ωB97M-V/SMD//B3LYP-D4 gives neutral Si–N bond hydrolysis in Si(CH<sub>2</sub>SiH<sub>3</sub>)(OH)<sub>2</sub>–NHSiH<sub>3</sub> (SiCN cluster model) in water (direct pathway with no adduct intermediate, in pure water, 3 extra water molecules treated explicitly) (remark: this method missed its lab check; ωB97M-V's Si-N barriers are far below those from measured etch rates) a ΔE‡_elec(gas) contribution to ΔG‡ (25 °C) of 70.0 kJ/mol, a ΔΔG‡_solv (continuum model, 25 °C) of -32.4 kJ/mol, a ZPE part of the Gibbs barrier (25 °C) of 9.4 kJ/mol, a thermal correction to ΔH‡ at 25 °C (ZPE not included) of -2.3 kJ/mol and an entropy correction (-TΔS) to the Gibbs activation energy at 25 °C of 49.5 kJ/mol.

rev-vdW-DF2//r2SCAN+rVV10 gives the reaction [CH3S]* + HfCp(NMe2)3 → NMe2* + [CH3S]Hf(C5H5)(NMe2)2 (HfCp(NMe2)3 = (cyclopentadienyl)tris(dimethylamido)hafnium) at a full inhibitor layer of methanethiol (bound by MeSH + OH* → CH3S* + H2O; 3.3 per nm²), less one molecule per cell, on OH-terminated amorphous HfO<sub>2</sub> (6.7 OH nm⁻²) (lateral cell area: 1.19 nm²) (remark: not checked against measurements; one patch of a glass that a learned potential made) a transition-state energy relative to the separated reactants of 0.06 eV, an activation energy E<sub>a</sub> referenced to the adsorbed state of 1.10 eV, a ΔE, separated reactants → adsorbed products of -0.68 eV and an overall reaction energy, separated reactants to separated products of 0.20 eV.

B2GP-PLYP-D3(BJ)//ωB97X-D3(BJ) predicts that the gas-phase dissociative ionization e⁻ + MoO2F2 → MoOF2 + O⁺ + 2 e⁻ (remark: not checked against measurements) has an E<sub>th</sub> (thermochemical, 0 K) of 20.27 eV.

PBEsol on HSE06 geometries gives Li on Zn's site next to interstitial H in InGaZnO4 (space group P2/m) (Ga and Zn ordered in rows, charge +1, spin 1/2, about C1 symmetry, nucleus: In with 6 O at 2.14 to 2.29 Å and 1 H at 2.41 Å, 4.75 Å from the atom with the most spin) (remark: the isotropic part lacks core polarization) a ¹¹⁵In isotropic hyperfine constant of -34.6 MHz and an axial hyperfine parameter b for indium-115 (with A∥ = a + 2b) of 0.83 MHz.